First-principles data

LAK on r²SCAN geometries gives a Ga atom (neighbours O at 1.89, 1.91, 1.94, 2.00 and 2.04 Å; nearest metal Zn at 2.99 Å; 4.45 Å from the defect) at an O vacancy (charge +1; the missing O was bonded to 2 Ga and 1 Zn; nearest metals Ga at 1.6 Å, Zn at 2.0 Å, Ga at 2.5 Å, Ga at 2.8 Å and Ga at 3.2 Å) in amorphous Ga-Zn oxide (Ga:Zn = 5:1) (remark: not checked against measurements; a learned potential made the glass; the isotropic part lacks core polarization; this form is never the stable one in HSE06) an isotropic hyperfine parameter for ⁶⁹Ga of 107 MHz, a ⁶⁹Ga principal HFCC (smallest in magnitude) of 104 MHz, a principal ⁶⁹Ga HFCC (middle in magnitude) of 105 MHz and a largest-magnitude principal value of the ⁶⁹Ga hyperfine tensor of 113 MHz.
LAK on r²SCAN geometries predicts that a Ga atom (neighbours O at 1.82, 1.84, 1.88 and 1.89 Å; nearest metal In at 2.79 Å; 4.7 Å from the defect) at an O vacancy (charge +1; the missing O was bonded to 3 In and 1 Ga; nearest metals In at 2.0 Å, In at 2.3 Å, In at 2.5 Å, Ga at 2.7 Å and Zn at 3.5 Å) in low-density amorphous InGaZnO₄ (4.75 g/cm³) (remark: not checked against measurements; a learned potential made the glass; the isotropic part lacks core polarization; this form is never the stable one in HSE06) has an isotropic hyperfine parameter for ⁶⁹Ga of 73.4 MHz, a ⁶⁹Ga principal HFCC (smallest in magnitude) of 69.8 MHz, a principal ⁶⁹Ga HFCC (middle in magnitude) of 70.6 MHz and a largest-magnitude principal value of the ⁶⁹Ga hyperfine tensor of 79.9 MHz.
DFT-r2SCAN gives a Ga atom (neighbours O at 1.81, 1.85 and 1.87 Å; H at 1.84 Å; nearest metal Zn at 2.83 Å; 1.79 Å from the defect) at an O vacancy holding one H (charge 0; as H on metal; the missing O was bonded to 2 Ga and 1 Zn; nearest metals Ga at 1.8 Å, Ga at 1.9 Å, Zn at 2.6 Å, Ga at 3.5 Å and Zn at 3.6 Å) in amorphous mixed oxide of indium, gallium and zinc in the atomic proportions 1:3:2 (remark: not checked against measurements; a learned potential made the glass; this method's Ga and In couplings were 30 to 70% too small in two measured radicals; the isotropic part lacks core polarization; this form is never the stable one in HSE06) an isotropic hyperfine parameter for ⁶⁹Ga of 840 MHz, a ⁶⁹Ga principal HFCC (smallest in magnitude) of 804 MHz, a principal ⁶⁹Ga HFCC (middle in magnitude) of 806 MHz and a largest-magnitude principal value of the ⁶⁹Ga hyperfine tensor of 910 MHz.
DFT-r2SCAN gives a Ga atom (neighbours O at 1.86, 1.89 and 1.89 Å; nearest metal Ga at 2.80 Å; 1.6 Å from the defect) with the most spin in its sphere at an O vacancy (charge +1; the missing O was bonded to 3 Ga; nearest metals Ga at 1.6 Å, Ga at 1.8 Å, Ga at 2.1 Å, Ga at 3.2 Å and Ga at 3.9 Å) in amorphous In-Ga-O with In:Ga = 1:5 (remark: not checked against measurements; a learned potential made the glass; this method's Ga and In couplings were 30 to 70% too small in two measured radicals; the isotropic part lacks core polarization; this form is never the stable one in HSE06) an isotropic hyperfine parameter for ⁶⁹Ga of 1555 MHz, a ⁶⁹Ga principal HFCC (smallest in magnitude) of 1487 MHz, a principal ⁶⁹Ga HFCC (middle in magnitude) of 1493 MHz and a largest-magnitude principal value of the ⁶⁹Ga hyperfine tensor of 1684 MHz.
DFT-r2SCAN gives a Ga atom (neighbours O at 1.83, 1.85, 1.85 and 1.86 Å; nearest metal Zn at 3.05 Å; 4.88 Å from the defect) at an O vacancy (charge +1; the missing O was bonded to 3 Ga; nearest metals Ga at 1.8 Å, Ga at 2.0 Å, Ga at 2.1 Å, Zn at 3.3 Å and Zn at 3.6 Å) in amorphous Ga-Zn-O with Ga:Zn = 1:1 (remark: not checked against measurements; a learned potential made the glass; this method's Ga and In couplings were 30 to 70% too small in two measured radicals; the isotropic part lacks core polarization; this form is never the stable one in HSE06) an isotropic hyperfine parameter for ⁶⁹Ga of 53.9 MHz, a ⁶⁹Ga principal HFCC (smallest in magnitude) of 50.6 MHz, a principal ⁶⁹Ga HFCC (middle in magnitude) of 51.3 MHz and a largest-magnitude principal value of the ⁶⁹Ga hyperfine tensor of 59.9 MHz.
HSE06 on r²SCAN geometries gives a Ga atom (neighbours O at 1.88, 1.90, 1.95 and 2.08 Å; H at 1.59 Å; nearest metal Ga at 2.94 Å; 1.59 Å from the defect) at an O vacancy holding one H (charge 0; as H on metal; the missing O was bonded to 3 Ga; nearest metals Ga at 1.7 Å, Ga at 1.9 Å, Ga at 2.1 Å, Ga at 2.8 Å and Ga at 3.1 Å) in non-crystalline Ga₂O₃ (remark: not checked against measurements; a learned potential made the glass; this method's Ga and In couplings were 30 to 70% too small in two measured radicals; the isotropic part lacks core polarization; this form is never the stable one in HSE06) an isotropic hyperfine parameter for ⁶⁹Ga of 160 MHz, a ⁶⁹Ga principal HFCC (smallest in magnitude) of 153 MHz, a principal ⁶⁹Ga HFCC (middle in magnitude) of 154 MHz and a largest-magnitude principal value of the ⁶⁹Ga hyperfine tensor of 171 MHz.
HSE06 on r²SCAN geometries gives a Ga atom (neighbours O at 1.82, 1.84 and 1.85 Å; nearest metal Zn at 3.04 Å; 1.84 Å from the defect) with the most spin in its sphere at an O vacancy (charge +1; the missing O was bonded to 3 Ga; nearest metals Ga at 1.8 Å, Ga at 2.0 Å, Ga at 2.2 Å, Zn at 2.9 Å and Ga at 2.9 Å) in amorphous mixed oxide of indium, gallium and zinc in the atomic proportions 1:4:1 (remark: not checked against measurements; a learned potential made the glass; it may ionize in a larger cell; this method's Ga and In couplings were 30 to 70% too small in two measured radicals; the isotropic part lacks core polarization; this form is never the stable one in HSE06) an isotropic hyperfine parameter for ⁶⁹Ga of 2035 MHz, a ⁶⁹Ga principal HFCC (smallest in magnitude) of 1971 MHz, a principal ⁶⁹Ga HFCC (middle in magnitude) of 1972 MHz and a largest-magnitude principal value of the ⁶⁹Ga hyperfine tensor of 2161 MHz.
LAK on r²SCAN geometries predicts that a Ga atom (neighbours O at 1.87, 1.93, 1.98 and 2.02 Å; H at 1.79 Å; nearest metal Ga at 2.83 Å; 1.74 Å from the defect) at an O vacancy holding one H (charge 0; as H on metal; the missing O was bonded to 3 Ga; nearest metals Ga at 1.7 Å, Ga at 1.7 Å, Ga at 2.0 Å, Ga at 3.3 Å and Zn at 3.4 Å) in amorphous Ga-Zn-O with Ga:Zn = 2:1 (remark: not checked against measurements; a learned potential made the glass; the isotropic part lacks core polarization; this form is never the stable one in HSE06) has an isotropic hyperfine parameter for ⁶⁹Ga of 62.0 MHz, a ⁶⁹Ga principal HFCC (smallest in magnitude) of 46.0 MHz, a principal ⁶⁹Ga HFCC (middle in magnitude) of 48.0 MHz and a largest-magnitude principal value of the ⁶⁹Ga hyperfine tensor of 91.0 MHz.
LAK on r²SCAN geometries predicts that a Ga atom (neighbours O at 1.78, 1.79 and 1.90 Å; nearest metal In at 2.93 Å; 1.79 Å from the defect) at an O vacancy (charge +1; the missing O was bonded to 1 In and 2 Ga; nearest metals In at 1.5 Å, Ga at 1.8 Å, Ga at 3.5 Å, Ga at 3.5 Å and In at 3.5 Å) in amorphous In-Ga-O with In:Ga = 1:1 (remark: not checked against measurements; a learned potential made the glass; the isotropic part lacks core polarization; this form is never the stable one in HSE06) has an isotropic hyperfine parameter for ⁶⁹Ga of 510 MHz, a ⁶⁹Ga principal HFCC (smallest in magnitude) of 459 MHz, a principal ⁶⁹Ga HFCC (middle in magnitude) of 461 MHz and a largest-magnitude principal value of the ⁶⁹Ga hyperfine tensor of 610 MHz.